{"compound": "reaction of adsorbed HfBr₄ with adsorbed SiH₃ to adsorbed HfBr₃ and adsorbed SiH₃Br on Si-terminated HfSi(210) (axes b < c < a)", "method": "r2SCAN+rVV10//rev-vdW-DF2", "remark": "this method puts whole depositions too far uphill", "reaction energy at infinite separation of the adsorbed species [eV]": 0.33}
{"compound": "m-HfO₂", "system": "complex formed by a titanium-on-hafnium substitution and nitrogen at an interstitial site, M_tot = 0 μ_B at q = +1, M_tot = 1 μ_B at q = 0, metastable state at q = +1", "method": "HSE06", "remark": "one charge is never the lowest (negative U); such values missed their lab check", "reorganisation energy λ for q = +1, starting at the q = 0 equilibrium geometry [eV]": 1.25, "dimensionless Huang–Rhys coupling constant S for the defect relaxing in charge state +1 from its charge 0 geometry": 29, "effective vibrational energy ħΩ of the charge +1 state along the +1/0 configuration coordinate [meV]": 37, "reorganisation energy λ for q = 0, starting at the q = +1 equilibrium geometry [eV]": 1.31, "dimensionless Huang–Rhys coupling constant S for the defect relaxing in charge state 0 from its charge +1 geometry": 32, "effective vibrational energy ħΩ of the charge 0 state along the +1/0 configuration coordinate [meV]": 36}
{"compound": "gaseous IrFCl3", "system": "name: trichlorofluoroiridium", "method": "G0W0@ωB97X-D3(BJ)//ωB97X-D3(BJ)", "remark": "not checked against measurements", "BE of occupied level 1 (levels counted from the highest, degeneracies grouped) [eV]": 11.3, "BE of occupied level 2 (levels counted from the highest, degeneracies grouped) [eV]": 11.3, "BE of occupied level 3 (levels counted from the highest, degeneracies grouped) [eV]": 11.4, "BE of occupied level 4 (levels counted from the highest, degeneracies grouped) [eV]": 11.6, "BE of occupied level 5 (levels counted from the highest, degeneracies grouped) [eV]": 11.8, "BE of occupied level 6 (levels counted from the highest, degeneracies grouped) [eV]": 12.0}
{"compound": "(100)-(2×1) Si₀.₅Ge₀.₅ with one Cl on each dimer atom", "system": "etch step (*Ge)(*Si)GeCl2 + Cl(g) → (*Ge)GeCl3 + *Si• (Cl• breaking the Ge-Si back bond, from the Ge side; once the site has reacted with 1 Cl2), at a site where one Ge atom starts bonded to Cl at 2.18, Cl at 2.27, Si at 2.44, Ge at 2.53 Å, 1.22 nm² cell", "method": "rev-vdW-DF2//r2SCAN+rVV10", "remark": "not checked against measurements; includes the strain of a crowded layer; one random arrangement of the alloy; the path was followed in a higher electronic state; without the halogen atom's spin-orbit coupling", "ΔE_rxn (separated reactants → product) [eV]": -2.09}
{"compound": "the aqueous cleavage of the Si-O bond of Si(OH)3-OSiH3 (a cluster model of SiO2) by acid hydrolysis with H3O⁺", "system": "6 further explicit waters, etchant at 1 mol/L, associative path", "method": "LC-ωPBE-D3(BJ)/SMD//B3LYP-D4", "remark": "this method missed its lab check; the change with temperature is unreliable; probably too high, as the hydronium must stay beside the bond", "log10 of the pseudo-first-order Eyring rate constant per bond in s⁻¹ at 80 °C and 1 mol/L etchant": 0.5, "log10 of the pseudo-first-order Eyring rate constant per bond in s⁻¹ at 160 °C and 1 mol/L etchant": 1.0}
{"compound": "clean Ge(111)-2×2 adatom surface", "system": "reaction H2Se(g) → SeH* + H* (dissociative adsorption; SeH goes to the Ge adatom and H to the Ge rest atom) at an adatom and the nearest rest atom (bare Ge and bare Ge), 1.66 nm² slab cell", "method": "transition-state theory on r2SCAN+rVV10", "remark": "this method missed its lab check on barriers", "log10 of the reaction rate per free site in s⁻¹ from the gas at 1 Torr and 300 °C": 4.0, "log10 of the reaction rate per free site in s⁻¹ from the gas at 1 Torr and 400 °C": 3.7, "log10 of the reaction rate per free site in s⁻¹ from the gas at 1 Torr and 500 °C": 3.5}
{"compound": "hafnon (HfSiO₄)", "system": "complex formed by an aluminum-on-silicon substitution and hydrogen at an interstitial site, charge +1, spin 1/2, about C1 symmetry, nucleus: O with 1 Si at 1.63 Å and 2 Hf at 2.11 to 2.31 Å, 2.83 Å from the atom with the most spin", "method": "r2SCAN on HSE06 geometries", "spin-up minus spin-down electron count in the atom's Voronoi cell [electrons]": 0.032}
{"compound": "reaction Rh(EtCp)(chd)(g) + 69/4 O2(g) → Rh(s) + 13 CO2(g) + 17/2 H2O(g)", "system": "chd: 1,3-cyclohexadiene", "method": "optB88-vdW//rev-vdW-DF2", "remark": "this method missed its lab check, putting depositions too far uphill", "reaction energy (electronic) [eV]": -71.67, "reaction free energy at 200 °C with each gas at 1 bar [eV]": -73.21, "reaction free energy at 300 °C with each gas at 1 bar [eV]": -73.62, "reaction free energy at 400 °C with each gas at 1 bar [eV]": -74.04}